Crystal	System	Method	Remark	Result
the gas-phase silylation Ru(C2H5)Cp(CO)2 + SiH4 → Ru(C2H5)(SiH3)(CO)2 + CpH	-	PBE0-D3(BJ)//ωB97X-D3(BJ) (ωB97X-V for some structures)	not checked against measurements	enthalpy change of the reaction at 298 K 127.2 kJ mol⁻¹
vapor-phase ligand metathesis of SiBr4 with Zn(C2H5)2 giving SiBr3CH2CH3 and Zn(C2H5)Br	-	CCSD(T)//ωB97X-D3(BJ)	not checked against measurements	enthalpy change of the reaction at 298 K -122.6 kJ mol⁻¹
gas-phase reaction Co(acac)2 → Co(acac) + acac	acac: acetylacetonate	optB88-vdW//PBE0-D3(BJ)	not checked against measurements	reaction enthalpy Δ_rH at T = 298 K 391.3 kJ mol⁻¹
the gas-phase reaction CH3N(CH3)CH2CHCH2 → CH3N(CH3)CHCHCH2 + H	-	ωB97M-V//PBE0-D3(BJ)	not checked against measurements	reaction enthalpy Δ_rH at T = 298 K 325.4 kJ mol⁻¹
gas-phase reaction Al(CH3CH(CH2)CH3)3 → Al(CH3CH(CH2)CH3)2 + CH3CH(CH2)CH3	-	PBE0-D3(BJ)	not checked against measurements	reaction enthalpy Δ_rH at T = 298 K 314.0 kJ mol⁻¹; ΔS at 298 K and 1 bar 218 J/(mol K)
gas-phase reaction TaCl4(NHMe) → TaHCl4 + HN=CH2	-	r2SCAN-D4//PBE0-D3(BJ)	not checked against measurements	reaction enthalpy ΔH_r at T = 298 K 225.8 kJ mol⁻¹
the gas-phase reaction Al(CH3)2I → Al(CH3)2 + I	-	optB88-vdW//PBE0-D3(BJ)	not checked against measurements	reaction enthalpy Δ_rH at T = 298 K 343.0 kJ mol⁻¹
gas-phase reaction Al(EtCp)I2 → AlHI2 + cyclo[C(CHCH3)CHCHCHCH]	-	r2SCAN-D4//PBE0-D3(BJ)	not checked against measurements	reaction enthalpy Δ_rH at T = 298 K 189.5 kJ mol⁻¹
gas-phase reaction RhHCl2 → RhCl + HCl	-	CCSD(T)//PBE0-D3(BJ)	not checked against measurements; a ground state's spin is unsure; spin-orbit coupling is treated only roughly; a large T1 diagnostic; the program warned about an electronic state	reaction enthalpy ΔH_r at T = 298 K 86.2 kJ mol⁻¹
the gas-phase reaction Al(CH3)ClF → Al(CH3)Cl + F	-	r2SCAN-D4//PBE0-D3(BJ)	not checked against measurements	reaction enthalpy Δ_rH at T = 298 K 642.6 kJ mol⁻¹
gas-phase protolysis Rh(acac)(cod) + CH3OH → Rh(CH3O)(cod) + Hacac	Hacac: acetylacetone (enol), acac: acetylacetonate, cod: 1,5-cyclooctadiene	PW6B95-D3(BJ)//ωB97X-D3(BJ)	the same calculation in ωB97M-V missed its lab check on transition metals' reaction enthalpies	enthalpy change of the reaction at 298 K 127.9 kJ mol⁻¹
gas-phase reaction Lu(OMe)3 → LuH(OMe)2 + HCHO	-	ωB97M-V//PBE0-D3(BJ)	not checked against measurements	reaction enthalpy ΔH_r at T = 298 K 248.9 kJ mol⁻¹; Δ_rG (298 K, 1 bar) 205 kJ mol⁻¹; Δ_rG (500 K, 1 bar) 173 kJ mol⁻¹; Δ_rG (700 K, 1 bar) 140 kJ mol⁻¹
the gas-phase reaction Ru(chd)(CO)2 + Si(OH)2(OSiH3)2 → RuH(OSi(OH)(OSiH3)2)(chd)(CO)2	second reactant: a molecular model of a geminal silanol; surface modeled: silica; chd: 1,3-cyclohexadiene	PBE0-D3(BJ)//ωB97X-D3(BJ) (ωB97X-V for some structures)	not checked against measurements; the new group bends back onto the metal, which a surface may not allow	enthalpy change of the reaction at 298 K -31.1 kJ mol⁻¹
gas-phase reaction GeH3(SiH3) → GeH2 + SiH4	-	ωB97M(2)//PBE0-D3(BJ)	not checked against measurements	reaction enthalpy ΔH_r at T = 298 K 164.9 kJ mol⁻¹
the gas-phase reaction CoCp(CO)2 + H2 → CoH(CO)2 + CpH	-	CCSD(T)//PBE0-D3(BJ)	not checked against measurements; a ground state's spin is unsure; a large T1 diagnostic	reaction enthalpy ΔH_r at T = 298 K 284.6 kJ mol⁻¹
the gas-phase reaction BH3 + HF → BH2F + H2	-	ωB97M(2)//PBE0-D3(BJ)	-	reaction enthalpy ΔH_r at T = 298 K -135.4 kJ mol⁻¹